{"compound": "KCaCu2P2", "space_group": "P6_3/mmc", "method": "r2SCAN", "shear modulus [GPa]": 35, "Young's modulus [GPa]": 88}